compound & space group & case & method & remark & total spin moment ms of the cell [μB] & largest local spin magnetic moment μ_spin [μB] \\
\hline
rhombohedral IrBa4O6 & No. 167 & point defect K_Ba (8-fold site), 1 in 16 & GGA-PBEsol & - & 4.997 & 0.587 \\
CuInTe2 & I-42d & W substituting for In, 10% W & GGA-PBEsol & - & 1 & 0.613 \\
hexagonal Al2ScN3 & No. 187 & point defect Hg_Al (site 1 of 3), 1 in 12 & BEEF-vdW & - & 1.001 & 0.163 \\
RhPCl2 & - & Si substituting for P in a sheet, 1 in 9 & MS1 & - & 1 & 0.201 \\
cubic MnK2H6 & No. 225 & point defect Re_Mn, 1 in 4 & r2SCAN meta-GGA & - & 10 & 2.572 \\
6H-zinc sulphide & No. 186 & point defect Au_Zn (site 1 of 3), 1 in 24 & r²SCAN+D3(BJ) & doubtful: the moment doesn't fit the electron count, so bands are partly filled on this k-mesh & 0.775 & 0.197 \\
trigonal Zn2HgSe2Te & No. 156 & point defect Fe_Zn (next to 4 Se), 1 in 8 & GGA-PBEsol & doubtful: the moment doesn't fit the electron count, so bands are partly filled on this k-mesh & 4.111 & 3.233 \\
α-PbO2-type titania & - & point defect Co_Ti, 25% Co & GGA-PBEsol & - & 1 & 0.612 \\
cubic cadmium sulphide & No. 216 & point defect Gd_Cd, 1 in 16 & GGA-PBEsol & doubtful & 6.954 & 6.786 \\
2H-CuYO2 & - & point defect Ir_Cu, 25% Ir & mBEEF & doubtful: the moment doesn't fit the electron count, so bands are partly filled on this k-mesh & 1.156 & 1.018 \\
monoclinic SnGe5Si8 & No. 8 & neutral point defect v_Ge (next to 3 Ge and 1 Si), 42-atom cell & DFT-LDA & doubtful: a label or description may not fit the structure that was computed & 0.498 & 0.076 \\
monoclinic GaIn2Cu3Se6 & No. 5 & point defect Mn_Cu (site 2 of 4), 1 in 6 & AM05 & doubtful: the moment doesn't fit the electron count, so bands are partly filled on this k-mesh & 4.456 & 4.329 \\